Simulation summary

When the aqueous cleavage of the Hf-O bond of Hf(OH)3-OTi(OH)3 (a cluster model of doped or mixed HfO2) by HF2⁻ (3 additional explicit H₂O, etchant at 1 mol L⁻¹, path starting with binding of the new group at the metal center) is calculated with PBE0-D3(BJ)/SMD//B3LYP-D4 (remark: this method missed its lab check; includes the metal's uptake of water; the metal may hold too few waters; forms with a further bridge, which can be much lower, were left out), the G(TS4) − G(separated reactants) for Hf-O cleavage at 25 °C is -44.1 kJ/mol and the ΔG(separated reactants → product complex) at 25 °C is -74.8 kJ/mol. We ran r²SCAN + a Boltzmann size-effect model on MnP-type PdSi (space group Pnma) ((001) top surface, current along [010], single crystal with fully diffuse surfaces) (remark: not checked against measurements; its bulk resistivity comes from a calculation that missed its lab check) and found that its resistivity of a 5 nm wide square wire at 295 K is 48.1 uOhm cm, its resistivity of a 10 nm wide square wire at 295 K is 32.4 uOhm cm and its resistivity of a 20 nm wide square wire at 295 K is 24.4 uOhm cm. When the reaction Ru(dmbd)(CO)3 → C9H9O3Ru* + H* (by C-H scission; Ru(dmbd)(CO)3 = tricarbonyl(2,3-dimethylbutadiene)ruthenium) on pristine W(110) (at a gas pressure of 10 Pa, in a 1.13 nm² simulation cell) is calculated with transition-state theory on rev-vdW-DF2//r²SCAN+rVV10 (remark: this method missed its lab check on sticking probabilities; assumes that the H is carried off; with estimated vibrations), the log10 of the net rate per site in s⁻¹ at 150 °C, ignoring competing reactions is 3.0, the log10 of the net rate per site in s⁻¹ at 250 °C, ignoring competing reactions is 4.1, the log10 of the net rate per site in s⁻¹ at 350 °C, ignoring competing reactions is 4.1 and the log10 of the net rate per site in s⁻¹ at 450 °C, ignoring competing reactions is 4.1. We ran r²SCAN-D4/SMD//B3LYP-D4 on the attack of H3PO4(aq) that breaks the Si–N bond of SiF3-N(SiH3)2 (a cluster representing silicon nitride) (with 3 extra explicit water molecules and 1 M etchant, via an associative route) (remark: this method missed its lab check; the change with temperature is unreliable; ωB97M-V's Si-N barriers are far below those from measured etch rates) and found that its common logarithm of the transition-state theory (TST) rate per bond per second in 1 molar etchant at 80 °C is 6.2 and its common logarithm of the transition-state theory (TST) rate per bond per second in 1 molar etchant at 160 °C is 5.4. We ran transition-state theory on r²SCAN+rVV10 (no better than guessing on published processes) on the initial uptake of tricarbonyl(trimethylenemethane)ruthenium after the inhibitor butylphosphonic acid (100 Pa; a full layer wherever it stays) on uncovered Ru(0001) compared with hydroxyl-covered monoclinic ZrO2(-111), bridging OH density 4.5 nm⁻² (precursor partial pressure 10 Pa) (remark: this method missed its lab check on sticking probabilities; first steps on ideal surfaces, not a film's selectivity; this approach missed its lab check on selectivity; uptake on Ru(0001) is rough; uptake on ZrO2 is rough) and found that its log10 of the Ru(0001)/ZrO2 uptake rate ratio at 150 °C is -48.7 and its log10 of the Ru(0001)/ZrO2 uptake rate ratio at 250 °C is -39.7. When F-43m GaAs with [C_As] = 1.4×10²¹ cm⁻³ (6.25% of As sites) (neutral dopants arranged periodically, fixed undoped r2SCAN cell, without spin-orbit interaction) is calculated with TASK on r²SCAN geometries (remark: not checked against measurements), the position of the L conduction-band minimum relative to Ec before doping is 0.340 eV and the doping-induced change in the conduction valley offset EL − Ec is 0.214 eV. When the clean (101) surface of anatase TiO2 with 2.6 O nm⁻² exchanged for Br at a ratio of 2 Br per O (simulation cell with a 1.16 nm² cross-section parallel to the surface) is calculated with r²SCAN+rVV10 (remark: from a provisional projection), the initial-state average ICOHP of the back bonds to O left unbroken, for surface Ti that gains 1 added Br neighbors is -4.33 eV and the mean ICOHP of the intact Ti–O back bonds after modification, for surface Ti bonded to 1 added Br is -4.38 eV. We ran GGA-PBEsol on SrHfO3 (perovskite, 8 f.u.) with Hf-for-Sr substitution (×1) and Sr vacancy (×1) (lowest arrangement found, stress-free, space group Pmm2, pseudocubic axes a ≤ b ≤ c, single domain at 0 K and fixed strain) (remark: not checked against measurements) and found that its εr along a between E = −1 and +1 MV/cm is 36.9, its a-axis polarisation induced by a field of 1 MV/cm is 3.18 μC/cm2 and its dielectric energy density under a field of 1 MV/cm applied along a is 1.59 J/cm³. We ran PBE0-D3(BJ) on gaseous SiMe3(NSi2H6) (NSi2H6: disilylamido) and found that its molecular dipole moment is 1.20 D, its energy of the highest occupied molecular orbital is -7.31 eV, its computed HOMO-LUMO energy gap is 6.99 eV, its vibrational zero-point energy is 441.6 kJ/mol, its standard molar entropy at 298 K is 463 J/(mol K) and its wavenumber of the strongest IR-active mode in the harmonic approximation is 944 cm^-1. We ran LAK on r²SCAN geometries on a Ga atom (bonded to 5 O at 1.85 to 2.13 Å) in non-crystalline InGaZnO4 formed by cooling at 3 kelvin per picosecond (defect-free, melt-quenched sample 5) (remark: such values missed their lab check; a learned potential made the glass) and found that its ⁷¹Ga quadrupole coupling constant (C_Q) is 25.9 MHz. When the CH3F/TiN(100) adsorption system with a bare substrate (associative (non-dissociative) adsorption at 0.86 nm⁻²) is calculated with r²SCAN+rVV10 (remark: the program warned about an electronic state), the E_def,surf is 0.02 eV, the energy cost of distorting the adsorbate from its free geometry to its adsorbed geometry is 0.01 eV, the ΔE_int of the deformed adsorbate and slab is -0.53 eV, the non-local van der Waals contribution to the adsorption energy is -0.18 eV, the ΔE_ZPE on adsorption is 0.04 eV and the highest harmonic wavenumber of the adsorbate is 3144 cm^-1. When the reaction Mo((CH3)3CN)2(N(CH3)2)2* → Mo(CH3C(CH2)(CH3)N)((CH3)3CN)(N(CH3)2)2* + H* on Mo(110) precovered with 3.4 C2H5 per nm² (1.75 nm² cell) is calculated with harmonic transition-state theory on optB88-vdW//rev-vdW-DF2 (remark: the same calculation in rev-vdW-DF2 missed its lab check on clean surfaces' barriers; the layer rearranges into a higher form than its reference, and a lower one may exist; may be too fast, as any rise to the separated fragments isn't counted), the decadic logarithm of the forward rate coefficient in s⁻¹ at 200 °C is 5.2, the decadic logarithm of the forward rate coefficient in s⁻¹ at 300 °C is 6.5, the decadic logarithm of the forward rate coefficient in s⁻¹ at 400 °C is 7.5 and the base-10 logarithm of the reaction probability per incident gas molecule at 300 °C, if not blocked by the layer is 0.0. We ran r²SCAN+rVV10 on La-doped polar orthorhombic HfO2 (Pca2₁) with La on 6.25% of cation sites and charge-compensating vacancies on 1.56% of O sites (Hf30La2O63 SQS (one configuration), (111) film, in-plane strain -2% biaxial, single domain, long axis labelled 1, polarization axis labelled 3 with its sense taken from the fluorite parent) and found that its clamped-ion e33 is 0.59 C/m², its internal-relaxation part of the piezoelectric stress coefficient e33 is -2.44 C/m² and its C33 at fixed internal atomic coordinates is 460 GPa. We ran harmonic transition-state theory on RPBE//rev-vdW-DF2 on the reaction Ru(chd)(CO)3* → Ru(CO)3* + chd* on Ru(0001) precovered with 7.5 H per nm² (1.59 nm² cell, chd: 1,3-cyclohexadiene) (remark: DFT didn't follow the whole path; may be too fast, as any rise to the separated fragments isn't counted) and found that its decadic logarithm of the forward rate coefficient in s⁻¹ at 200 °C is -3.1, its decadic logarithm of the forward rate coefficient in s⁻¹ at 300 °C is 0.1, its decadic logarithm of the forward rate coefficient in s⁻¹ at 400 °C is 2.4 and its base-10 logarithm of the reaction probability per incident gas molecule at 300 °C, if not blocked by the layer is -12.9. We ran B3LYP-D4/C-PCM on the second transition state in the aqueous oxidation of the Ge-Sn bond of Ge(OH)3-SnH3 (a cluster model of GeSn) by HO2⁻ (3 further explicit waters, etchant at 1 mol/L, multistep oxidation; at this point: Sn-O forms, Ge-Sn breaks, O-O breaks and 2 H transfers) and found that its length of the Ge–Sn bond to the leaving group is 2.753 Å and its magnitude of the imaginary frequency ν‡ is 459 cm^-1. We ran DFT-LDA on rutile-type TiO2 with 1 In on the Ti sublattice and 1 F on the O sublattice per 8-formula-unit cell (most stable configuration found, cell and ions fully relaxed, Cm symmetry, ideal rutile axes (a ≤ b)) (remark: not checked against measurements; undoped rutile TiO2 comes out much too soft; includes local shifts around the defects) and found that its mean polar displacement Δ_Ti along a is 0.009 Å, its mean Ti polar displacement ⟨ub⟩ is 0.009 Å, its mean Ti polar displacement along the c axis is 0.009 Å and its point-charge polarization with formal ionic charges is 3.0 μC/cm2. When Cd on Si's site in diamond cubic Si (space group Fd-3m) (charge +1, spin 3/2, about Td symmetry, nucleus: Si with 4 Si at 2.33 to 2.36 Å, 3.89 Å from the atom with the most spin, mean of 12 alike) is calculated with HSE, the site spin magnetisation (Voronoi-cell integration) is 0.033 electrons, the integrated p spin density inside the atomic PAW sphere is 0.011 electrons and the atomic d spin population ρd (PAW sphere) is 0.004 electrons. We ran DFT-LDA on (Zn, Ti)-codoped AlN in the rocksalt structure (8.33% and 8.33% of cation sites, respectively) (cell and ions relaxed to zero stress, single Al40Zn4Ti4N48 SQS cell) (remark: the same calculation in r2SCAN+rVV10 missed its lab check) and found that its energy relative to the wurtzite-type (B4) structure is 171.0 meV per formula unit. We ran transition-state theory on HSE06-D3(BJ)//r²SCAN+rVV10 on the reaction O-AlMe(OiPr)* + H → O-AlMe(OCMe2)* + H2 (hydrogen abstraction by a radical; following O-H* + AlMe2(OiPr) → O-AlMe(OiPr)* + CH4; the grafted Al is bonded to one O and one OH of the surface) on hydroxylated α-cristobalite SiO2(101) with 4.9 single silanols per nm² (cell cross-section 1.63 nm² parallel to the surface) (remark: not checked against measurements) and found that its base-10 logarithm of the per-site rate (s⁻¹, per free site) of barrier crossing from the gas at 1 Torr and 100 °C is 5.3, its base-10 logarithm of the per-site rate (s⁻¹, per free site) of barrier crossing from the gas at 1 Torr and 200 °C is 5.3, its base-10 logarithm of the per-site rate (s⁻¹, per free site) of barrier crossing from the gas at 1 Torr and 300 °C is 5.3 and its base-10 logarithm of the per-site rate (s⁻¹, per free site) of barrier crossing from the gas at 1 Torr and 400 °C is 5.4. We ran r²SCAN on (Li, Hf)-codoped w-AlN with Li on 2.08% and Hf on 4.17% of cation sites (zero pressure, one Al45Hf2LiN48 SQS, single-domain state) (remark: the same calculation in r2SCAN+rVV10 missed its lab check) and found that its d33 piezoelectric coefficient is 6.6 pm/V, its d31 piezoelectric coefficient is -2.6 pm/V, its d15 piezoelectric coefficient is -2.5 pm/V and its clamped-film piezoelectric coefficient d33,f along c is 4.89 pm/V. We ran CCSD(T)//ωB97X-D3(BJ) on the gas-phase bond fission of MoFCl4 yielding MoCl4 + F (remark: not checked against measurements; some of this molecule's thresholds have a large triples correction) and found that its bond cleavage energy at 0 K is 3.32 eV. We ran rev-vdW-DF2 on isolated tin adatom on an unsupported 2H-MoS2 monolayer (remark: not checked against measurements) and found that its q = 0 formation energy w.r.t. α-Sn is 2.07 eV. When the gas-phase reaction W(CO)5 → W(CO)4 + CO is calculated with r²SCAN-D4//PBE0-D3(BJ) (remark: this method missed its lab check), the bond dissociation enthalpy at 298 K is 200.3 kJ/mol. When the gas-phase reaction CHCCCH → CHCCC + H is calculated with RPBE//PBE0-D3(BJ), the ΔrH(298 K) is 506.1 kJ/mol. When the reaction O-H* + hexyne → O-(hexyne·H)* (hexyne = 3-hexyne) on amorphous Al2O3 with 7.2 OH/nm² (cell footprint 1.11 nm²) is calculated with ωB97M-V//r²SCAN+rVV10 (remark: not checked against measurements; includes a surface proton's move; one patch of a glass that a learned potential made; the slab has a lower form), the reaction energy from the separated reactants to the adsorbed products, with the surface annealed is -0.61 eV. We ran harmonic transition-state theory on optB88-vdW//rev-vdW-DF2 on the reaction Ir(cyclo[CCH2CH2CHCHCH2CH2CH])* → Ir* + cyclo[CCH2CH2CHCHCH2CH2CH]* on Si-terminated IrSi(011) (axes b < a < c) (remark: the same calculation in rev-vdW-DF2 missed its lab check on barriers; only an estimate, as no saddle converged) and found that its decadic logarithm of the forward rate coefficient in s⁻¹ at 200 °C is -2.8, its decadic logarithm of the forward rate coefficient in s⁻¹ at 300 °C is 0.0, its decadic logarithm of the forward rate coefficient in s⁻¹ at 400 °C is 1.9 and its base-10 logarithm of the per-site reverse rate constant in s⁻¹ at 300 °C and unit coverages is 13.1. When polar orthorhombic (Pca21) HfO2 with Lu on 3.12% of the cation sites and Nb on 3.12% of the cation sites (stress-free, one quasi-random Hf30LuNbO64 cell) is calculated with r²SCAN (remark: not checked against measurements), the computed VBM–CBM gap (counting any defect levels) is 3.52 eV. When Nb in place of Ga at the 180° domain wall on (21-30) in wurtzite GaN (an IDB* with a kink every 2½ cells, whose step moves those kinks, charge +2, one defect per 87 Å² of wall) is calculated with r²SCAN+rVV10, the shortest bond length of Nb at its most favorable position at the domain wall is 1.93 Å, the Bader charge of Nb at its most stable site at the domain wall is 2.40 e, the min. Nb bond length (preferred domain) is 1.95 Å and the Bader charge of Nb in its preferred domain is 2.39 e. We ran HSE on a-Al2O3/a-SiO2 interface with a nearby oxygen vacancy (z = 2.1 Å into a-Al2O3 (z = 0 at interface 1), bonding neighbors: 3 Al) (remark: one site in one model; a metastable level; an unsure charge correction; a lower structure may be missing; this method missed its lab check) and found that its (+2/+1) charge transition level above the a-Al2O3 VBM is 4.38 eV, its CTL (+2/+1) depth below the a-Al2O3 CBM is 1.05 eV, its (+2/+1) charge transition level above the a-SiO2 VBM is 4.90 eV and its CTL (+2/+1) depth below the a-SiO2 CBM is 2.57 eV. When the reaction Si-O + H2 → Si-H + H-O of one molecule with one Si-O bond in organosilicate glass (SiCOH) with 25% of its bridges as Si-CH2-Si (Si32C16O48H32 model) (for one representative 1.63 Å Si–O bond, attacked Si coordinated by 4 O, leaving O by 2 Si, Si–O–Si angle 128°) is calculated with r²SCAN+rVV10 (remark: barely checked against measurements; the glass is a bond-switching model; probably about 0.2 eV too low, to judge by coupled cluster on molecules), the transition-state energy relative to the gas-phase molecule and pristine glass is 2.67 eV and the activation energy relative to the molecule's lowest-energy state next to the bond is 2.76 eV. When SiBr3I_ad → SiBr3_ad + I_ad on TiSi2(021) (C49 phase, Si termination, axes b > c > a) is calculated with rev-vdW-DF2, the Si-I separation at the saddle point for the dissociating bond is 2.82 Å, the imaginary frequency of the transition state (magnitude, rigid slab) is 17 cm^-1, the net Bader charge of the adsorbate at the transition state is -0.40 e and the E_ZPE(TS) − E_ZPE(IS) is -0.01 eV. When N diffusion toward the bulk at the Ta(110) surface (1.6 N nm⁻², initial state: lowest-energy site ≤ 2.15 Å deep, final state: lowest-energy site 2.15–4.3 Å deep) is calculated with BEEF-vdW on rescaled rev-vdW-DF2 geometries, the Ea (overall, without ZPE) is 1.54 eV.